Calculated properties

Calculations on the wet-etch step in which aqueous F⁻ breaks the Si-Sn bond of the SiGeSn cluster model SiF$_{3}$-SnH$_{3}$ (3 further explicit waters, etchant at 1 mol/L, associative path) with r2SCAN-D4/SMD//B3LYP-D4 (remark: this method missed its lab check) yield a free energy of intermediate 1 (adduct) at 25 °C with respect to the separated reactants of -23.4 kJ mol⁻¹, a free energy of the second transition state (formation of the Si–O bond) relative to the isolated reactants at 25 °C of -9.4 kJ mol⁻¹, a Gibbs energy ΔG of the 2nd intermediate (addition complex) relative to the infinitely separated reactants at 25 °C of -26.0 kJ mol⁻¹, a Gibbs energy ΔG of the Si–Sn bond-breaking transition state TS3 at 25 °C referenced to infinitely separated reactants of -21.1 kJ mol⁻¹, a relative Gibbs energy of IM3 at 25 °C (bond broken, new group bound to the center, separated reactants = 0) of -44.3 kJ mol⁻¹ and a ΔG(isolated reactants → TS4 with 2 H transfers) at 25 °C of -35.6 kJ mol⁻¹.
With ωB97M-V/C-PCM//B3LYP-D4, we obtain for the cleavage of the Ge–H bond in the Ge(SiH$_{3}$)F$_{2}$–H cluster model of SiGe by OH⁻ in aqueous solution (3 further explicit waters, etchant at 1 mol/L, associative path) (remark: this method missed its lab check) a free energy of intermediate 1 (adduct) at 25 °C with respect to the separated reactants of -50.9 kJ mol⁻¹, a Gibbs free energy of the second intermediate (bond cleaved, new group on the central atom) relative to the separated reactants at 25 °C of 61.3 kJ mol⁻¹, a ΔG(separated reactants → H-transfer TS3) at 25 °C of 67.0 kJ mol⁻¹ and a Gibbs energy ΔG of the post-reactive complex relative to the reactants at infinite separation (25 °C) of -84.8 kJ mol⁻¹.
With ωB97M-V/SMD//B3LYP-D4, we obtain for Ge–O bond cleavage in GeF$_{3}$-OSiH$_{3}$ (a cluster model of SiGe oxide) by H$_{3}$PO$_{4}$ in aqueous solution (3 further explicit waters, etchant at 1 mol/L, associative path) (remark: this method missed its lab check) a free energy of intermediate 1 (adduct) at 25 °C with respect to the separated reactants of -26.8 kJ mol⁻¹, a free energy of the second transition state (formation of the Ge–O bond) relative to the isolated reactants at 25 °C of -15.7 kJ mol⁻¹, a Gibbs energy ΔG of the 2nd intermediate (addition complex) relative to the infinitely separated reactants at 25 °C of -52.1 kJ mol⁻¹, a Gibbs free energy of the third intermediate (adduct) relative to the separated reactants at 25 °C of -43.7 kJ mol⁻¹, a ΔG(TS4) vs. separated reactants (H transfer, 25 °C) of -33.6 kJ mol⁻¹ and a ΔG(INT4) vs. separated reactants (adduct, 25 °C) of -36.3 kJ mol⁻¹.
Calculations on the wet-etch step in which aqueous F⁻ breaks the Si-O bond of the SiO$_{2}$ cluster model SiF$_{3}$-OSiF$_{3}$ (3 further explicit waters, etchant at 1 mol/L, associative path) with ωB97M-V/SMD//B3LYP-D4 (remark: this method missed its lab check) yield a free energy of intermediate 1 (adduct) at 25 °C with respect to the separated reactants of -52.0 kJ mol⁻¹, a free energy of the second transition state (formation of the Si–O bond) relative to the isolated reactants at 25 °C of -39.7 kJ mol⁻¹, a Gibbs energy ΔG of the 2nd intermediate (addition complex) relative to the infinitely separated reactants at 25 °C of -64.4 kJ mol⁻¹, a ΔG‡(TS3) relative to separated reactants (Si–O scission + 3 H transfers, 25 °C) of -23.3 kJ mol⁻¹ and a Gibbs energy ΔG of the post-reactive complex relative to the reactants at infinite separation (25 °C) of -49.8 kJ mol⁻¹.